DFT results

| formula | space group | case | theory | remark | result |
|---|---|---|---|---|---|
| bare iridium (111) substrate | - | band of the bend of IrH bonded to 9 Ir (the higher in wavenumber of 2 such; one mode per cell) at the reacting site before the step Me* + H* → CH4 (earlier: CH4 dissociates at a bond to H), 1.0 nm² per periodic cell | rev-vdW-DF2 | not checked against measurements | integrated IR absorption intensity per cell, polarised along the surface normal 0.1 km/mol |
| TiSi | Pnma, #62 | migration of the He interstitial, parallel to [010], where diffusion is fastest | r²SCAN+rVV10 + harmonic transition-state theory on rescaled r²SCAN geometries and vibrations | not checked against measurements | log10 of the diffusion coefficient in m²/s at 100 °C -11.9; log10 of the diffusion coefficient in m²/s at 400 °C -9.7; log10 of the diffusion coefficient in m²/s at 800 °C -8.7; diffusion E_a (local Arrhenius slope, 400 °C) 0.36 eV; log₁₀[D₀/(m² s⁻¹)] at 400 °C -7.0 |
| protolysis reaction Ti(CH3)Cl3(g) + (CH3)3CNH2(g) → Ti((CH3)3CNH)(CH3)Cl2(g) + HCl(g) | - | - | transition-state theory with Eckart tunneling on r²SCAN-D4//ωB97X-D3(BJ) | the same calculation in ωB97M-V missed its lab check on rates | log10 of the high-pressure-limit rate constant (cm³ molecule⁻¹ s⁻¹) at 100 °C -21.7; log10 of the high-pressure-limit rate constant (cm³ molecule⁻¹ s⁻¹) at 200 °C -20.3; log10 of the high-pressure-limit rate constant (cm³ molecule⁻¹ s⁻¹) at 300 °C -19.4; log10 of the high-pressure-limit rate constant (cm³ molecule⁻¹ s⁻¹) at 400 °C -18.7 |
| In-Ga-Zn oxide (amorphous, 1:3:2 metal atomic ratio) | - | metal atom (of those within 4 Å) whose 1s level changes most at interstitial H (charge +1) | HSE06 on r²SCAN geometries | such values missed their lab check; a learned potential made the glass; some sites include a lasting rearrangement of the glass | average magnitude of C_Q(⁶⁷Zn) over 15 such Zn sites 28.6 MHz; smallest absolute ⁶⁷Zn NQCC (C_Q) of 15 sites with Zn in that position 16.3 MHz; ⁶⁷Zn C_Q magnitude (max of 15 Zn sites) 52.5 MHz; standard deviation (1σ) of the magnitude of the ⁶⁷Zn quadrupolar coupling constant C_Q over 15 Zn sites 11.0 MHz; average absolute value of e²qQ/h (C_Q) for ⁷¹Ga at 15 such sites occupied by gallium 18.1 MHz; minimum magnitude of C_Q(⁷¹Ga) over 15 such Ga sites 5.9 MHz |
| SiO2 film on the Si(001) substrate | - | Si atom (bonded to 3 O at 1.61 to 1.62 Å and 1 B at 2.09 Å; bonded to the added B; 0.3 Å into the Si from the interface) at a Si dangling bond (backed by three Si, a model of the Pb1 centre) with B in place of the Si (charge 0; 1.1 Å into the Si from the interface) in a stack | HSE06 ΔSCF | atoms' shifts narrowly missed their lab check; one small model of the interface; the frozen core made Si's shifts 12% too large in test molecules | silicon 2p core-electron binding energy relative to its average inside the Si with the defect absent 2.20 eV |
| cubic Y2O3 | - | Sn on the Y site, charge 0, spin 1/2, on the Y site with 6 O at a mean 2.28 Å, about S6 symmetry, nucleus: Y with 6 O at 2.25 to 2.33 Å, 4.0 Å from the atom with the most spin, mean of 6 alike | r²SCAN on HSE06 geometries | this charge is never the stable one; the isotropic part lacks core polarization | isotropic part of the ⁸⁹Y hyperfine tensor -3.55 MHz; anisotropic ⁸⁹Y hyperfine parameter b (A∥ = a + 2b) -0.30 MHz |
| amorphous In-Ga oxide (In:Ga = 2:1) | - | O atom (bonded to 3 Ga; 2.70 Å from the defect) at an O vacancy holding one H (charge +1; as H on metal; the missing O was bonded to 2 In and 2 Ga; nearest metals Ga at 1.8 Å, Ga at 2.6 Å, In at 2.7 Å, Ga at 3.5 Å and Ga at 3.5 Å) | r2SCAN | not checked against measurements; a learned potential made the glass; includes a lasting rearrangement of the glass; without the cell's charged background, about 0.2 eV higher per unit of positive charge; with the core hole its sign may differ | ΔE_B(O 1s, initial state) with respect to the pristine-film O average 0.49 eV; initial-state ΔBE(O 1s) vs. the same atom without the defect -0.09 eV |
| hydroxylated monoclinic HfO2(-111), with 2.3 terminal OH and 2.3 bridging OH per nm² | - | band of the bend of OH bonded to two Hf (mixed with the antisymmetric Hf-O stretch of O bonded to three Hf; the 3rd highest in wavenumber of 4 such; one mode per cell) at the reacting site after the step O-HfCl3* + H2O → O-HfCl2(OH)* + HCl (earlier: HfCl4 binds at O-H and loses Cl as HCl), 1.3 nm² cell | PBEsol | not checked against measurements; the product may have lower forms | integrated IR absorption intensity per cell, polarised along the surface normal 0.0 km/mol |